Compound & Symmetry & Method & Result \\
\hline
YSc$_2$PtAu$_2$In$_3$ & No. 38 & DFT (r2SCAN) & mean Y Bader volume 15.3 Å3; mean Sc Bader volume 12.1 Å3; mean Pt Bader volume 25.3 Å3; mean Au Bader volume 29.6 Å3; mean In Bader volume 21.5 Å3 \\
La4YPd15 & P4/mmm & DFT (r2SCAN) & mean La Bader volume 18.0 Å3; mean Y Bader volume 13.4 Å3; mean Pd Bader volume 18.6 Å3 \\
Cr$_2$Ni$_9$As & No. 2 & DFT (r2SCAN) & mean Cr Bader volume 9.8 Å3; mean Ni Bader volume 11.0 Å3; mean As Bader volume 14.4 Å3 \\
Lu$_3$Y$_{13}$O$_{24}$ & No. 1 & DFT (r2SCAN) & mean Lu Bader volume 12.4 Å3; mean Y Bader volume 12.9 Å3; mean O Bader volume 16.0 Å3 \\